First-principles data

We ran ωB97M-V/SMD//B3LYP-D4 on the first transition state in the aqueous cleavage of the Si-N bond of Si(SiH3)2(NH2)-NHSiH3 (a cluster model of silicon-rich nitride) by acid hydrolysis with H3O⁺ (3 further explicit waters, etchant at 1 mol/L, associative path; at this point: Si-O forms and H transfer) and found that its WBI(Si–N_leaving) is 0.80, its IAO charge on the central Si atom is 0.93 e, its IAO charge on the leaving N is -1.16 e and its Wiberg bond order (WBO) of the forming silicon–oxygen bond is 0.43. We ran ωB97M-V/SMD//B3LYP-D4 on the first intermediate in the aqueous cleavage of the Si-N bond of Si(OH)3-N(CH3)2 (a cluster model of SiCN) by water (helped by H3PO4) (3 further explicit waters, etchant at 1 mol/L, associative path; at this point: adduct) and found that its WBI(Si–N_leaving) is 0.43, its IAO charge on the central Si atom is 1.85 e and its IAO charge on the leaving N is -0.48 e. When the fifth transition state in the aqueous cleavage of the Si-N bond of Si(NH2)2F-NHSiH3 (a cluster model of silicon nitride) by water (helped by NH3) (3 further explicit waters, etchant at 1 mol/L, associative path; at this point: Si-N breaks) is calculated with ωB97M-V/SMD//B3LYP-D4, the WBI(Si–N_leaving) is 0.21, the IAO charge on the central Si atom is 1.83 e and the IAO charge on the leaving N is -0.97 e. When the first intermediate in the aqueous cleavage of the Si-N bond of Si(NH2)F2-NH2 (a cluster model of silicon nitride) by HF (3 further explicit waters, etchant at 1 mol/L, associative path; at this point: adduct) is calculated with ωB97M-V/SMD//B3LYP-D4, the WBI(Si–N_leaving) is 0.89, the IAO charge on the central Si atom is 1.93 e, the IAO charge on the leaving N is -1.04 e and the Si–O Wiberg index for the newly created bond is 0.46. When IM2 along the aqueous-phase pathway for Si–N bond breaking by the OH⁻ anion in the Si(NH2)F2-NH2 cluster model of silicon nitride (3 further explicit waters, etchant at 1 mol/L, associative path; at this point: adduct) is calculated with ωB97M-V/SMD//B3LYP-D4, the WBI(Si–N_leaving) is 0.42, the IAO charge on the central Si atom is 1.89 e, the IAO charge on the leaving N is -0.78 e and the Si–O Wiberg index for the newly created bond is 0.76. We ran ωB97M-V/SMD//B3LYP-D4 on the first intermediate in the aqueous cleavage of the Si-N bond of Si(OSiH3)2(OH)-NHSiH3 (a cluster model of silicon oxynitride) by OH⁻ (3 further explicit waters, etchant at 1 mol/L, associative path; at this point: adduct) and found that its WBI(Si–N_leaving) is 0.73, its IAO charge on the central Si atom is 1.80 e and its IAO charge on the leaving N is -1.18 e. When the third intermediate in the aqueous cleavage of the Si-N bond of SiF-NH at a corner of the cage Si4(NH)6, whose other corners bear H (a cluster model of silicon nitride) by water (helped by H3PO4) (3 further explicit waters, etchant at 1 mol/L, associative path; at this point: adduct) is calculated with ωB97M-V/SMD//B3LYP-D4, the WBI(Si–N_leaving) is 0.56, the IAO charge on the central Si atom is 1.83 e, the IAO charge on the leaving N is -0.98 e and the Si–O Wiberg index for the newly created bond is 0.73. We ran ωB97M-V/SMD//B3LYP-D4 on the second intermediate in the aqueous cleavage of the Si-N bond of Si(OH)3-NH2 (a cluster model of silicon nitride) by water (helped by ethylenediamine) (3 further explicit waters, etchant at 1 mol/L, associative path; at this point: adduct) and found that its WBI(Si–N_leaving) is 0.39, its IAO charge on the central Si atom is 1.84 e and its IAO charge on the leaving N is -0.76 e.